With B3LYP-D4/C-PCM, we obtain for TS3 of aqueous Sn-O bond cleavage in Sn(OH)2F-OSn(OH)3 (a SnO2 cluster model) by H2O2 with its O-O bond intact (3 further explicit waters, etchant at 1 mol/L, a path on which the metal first binds the new group; at this point: Sn-O breaks and H transfer) a Sn-O distance (bond to the leaving group) of 3.317 Å and a magnitude of the imaginary frequency of 60 cm-1.
With r²SCAN+rVV10, we obtain for the band of the O-H stretch of OH bonded to Hf (the 3rd highest in wavenumber of 3 such; one mode per cell) at the reacting site before the step Hf-O-H* + Ti(OMe)4 → Hf-O-Ti(OMe)3* + MeOH (earlier: HfCl4 binds at O-H and loses Cl as HCl, then H2O replaces the grafted group's Cl with OH, releasing HCl (three times)) on (101)-oriented alpha-cristobalite SiO2 with 4.9 Q3 Si-OH surface sites per nm² (supercell cross-section 1.6 nm²) (remark: such values missed their lab check in r2SCAN+rVV10) a harmonic wavenumber of 3807 cm-1, an anharmonic wavenumber (Morse estimate) of 3623 cm-1 and a harmonic wavenumber with D in place of H of 2771 cm-1.
With r²SCAN+rVV10//rev-vdW-DF2, we obtain for Rh(C2H4)2* → Rh(C2H4)* + C2H4* on Rh(100) (remark: the same calculation in rev-vdW-DF2 missed its lab check) an activation barrier from the adsorbed reactant of 0.28 eV.
With ωB97X-D3(BJ), we obtain for the reaction of MoClF3 with HF to form MoF4 and HCl in the gas phase a reaction entropy at 298 K and 1 bar of -1.6 J/(mol K) and a zero-point contribution to the reaction enthalpy of -5.7 kJ/mol.